First-principles data

Compound; Symmetry; System; Functional; Result
zincblende MgSe; F-43m, #216; manganese at the magnesium position, 1 of 27 replaced; HSE06; "lattice constant a 5.953 Å; mean distance from the doped site to its 4 nearest neighbours 2.570 Å; change in volume per atom -0.050 %"
triclinic Zn6S5Se; P1, #1; -; r²SCAN; "lattice constant a 3.839 Å; lattice constant b 3.839 Å; lattice constant c 19.00 Å"
monoclinic Ti2Ni3Si4; P21/c, #14; zirconium at the titanium position, 1 of 8 replaced; r²SCAN; "lattice constant a 7.158 Å; lattice constant b 6.683 Å; lattice constant c 5.049 Å; mean distance from the doped site to its 18 nearest neighbours 2.931 Å; change in volume per atom 1.172 %"
Cd2HgSe2Te; Imm2; S substituting for Te, 1 in 5; r²SCAN; "lattice constant a 4.419 Å; lattice constant b 4.420 Å; lattice constant c 18.66 Å; mean distance from the doped site to its 4 nearest neighbours 2.577 Å; change in volume per atom -2.162 %"